Formula; Space group; Case; Method; Remark; Result
Ac3BiO (100) surface; Pm-3m; -; r²SCAN+rVV10; perhaps lowered by a distortion; surface energy per unit area 0.6 J m-2
NiPt2Ag2 (001) surface; I4/mmm; slab: large; RPBE; -; "O adsorption energy (RPBE) 2.27 eV; E_ads of OOH (RPBE) 4.04 eV; RPBE adsorption energy of O relative to that of OOH -1.77 eV"